Computed values

When moganite-type AlPO4 is calculated with DFT (r2SCAN), the separation between the STH level and the top of the valence band is 2.16 eV and the stabilisation energy of the self-trapped hole relative to the delocalised hole is 0.79 eV.